DFT results

Task: estimate the r2SCAN result for substitutional Fe on the Nb site in cubic double perovskite Sr2AlNbO6 (substituted fraction x = 1/4).
Answer: substitution energy 7.17 eV

Q: What does r2SCAN give for ordered Cs0.25Rb0.25K0.5CaSb (I4mm)?
A: The hole conductivity effective mass (directional harmonic mean) is 2.546 m₀ and the formation energy referenced to the P4mm phases of RbKCa2Sb2 and CsKCa2Sb2 is 0.482 meV atom⁻¹.

Task: estimate the r2SCAN result for the (110) face of YPt2Ge (Pnma) (7.6 Å thick film).
Answer: surface energy per unit area 1.28 J/m^2

Task: estimate the r2SCAN result for substitutional Au on the Ag site in Ca2AgIn (Fm-3m) (substituted fraction x = 1/8).
Answer: unit-cell parameter a 7.528 Å, avg. dopant–NN distance (8 neighbors) 3.211 Å and change in cell volume per atom -0.441 %

Task: estimate the HSE06 result for substitutional Br on the Te site (site 1 of 2) in La8PtAs3Te4 (R-3m) (substituted fraction x = 1/8).
Answer: substitution energy 0.44 eV

Q: What does HSE06 give for Nb4PtRh11 (I4/mmm) (remark: doubtful: the average over energy may be far from the value at the Fermi level itself, and can even change the other way)?
A: The electronic DOS in a window of about ±0.4 eV centered on the Fermi energy is 0.416 states/eV per atom.

Q: What does DD-RSH-CAM give for ordered Sn0.125Si0.875C (Fmm2)?
A: The calculated largest gap near EF is 2.317 eV and the calculated energy gap between occupied and unoccupied states is 2.317 eV.

Q: What does r2SCAN+rVV10 give for SrNiGe2 (R-3m)?
A: The average volume per atom is 20.0 A^3/atom.

Q: What does BEEF-vdW give for the (010) face of NaNiO2 (Pmmn) (11.3 Å thick film) (remark: doubtful: it includes the strain energy of another functional's geometry)?
A: The surface energy per unit area is 0.12 J/m^2.

Q: What does r2SCAN+SOC give for a neutral Pt vacancy in ScPtPd2 (P4/mmm) (32-atom cell)?
A: The electronic DOS in a window of about ±0.4 eV centered on the Fermi energy is 0.629 states/eV per atom.

Task: estimate the GAM result for Zn substituting for Au in CsRb2Au3As2 (R-3m) (1 in 12) (remark: doubtful).
Answer: substitution energy 1.08 eV

Task: estimate the PBEsol result for ordered NaTaSe0.5S1.5 (P3m1).
Answer: elastic Debye temperature θD 351.1 K

Q: What does PBEsol give for substitutional Be on the O site (site 1 of 2) in BaNi4O8 (R-3m) (substituted fraction x = 1/16) (remark: doubtful: the cell isn't fully relaxed)?
A: The electronic DOS in a window of about ±0.4 eV centered on the Fermi energy is 0.434 states/eV per atom, the spin polarization around the Fermi energy is 36.37 %, the total spin magnetic moment of the cell is 6.206 μ_B and the maximum spin magnetic moment on a single atom is 1.494 μ_B.

Task: estimate the r2SCAN result for ordered Ba0.75Sr0.25AgAs0.5Sb0.5 (Cm).
Answer: ΔHf -0.92 eV per atom

Task: estimate the optB88-vdW result for a neutral Si-on-Mo antisite in MoSi2C3 (P63mc) (48-atom cell).
Answer: electronic DOS in a window of about ±0.4 eV centered on the Fermi energy 0.307 states/eV per atom

Task: estimate the optB88-vdW result for a neutral Nb interstitial in Ba3YNb2O9 (P-3m1) (30-atom cell, from the pure elements) (remark: doubtful: it includes the strain energy of another functional's geometry).
Answer: ΔEf 7.26 eV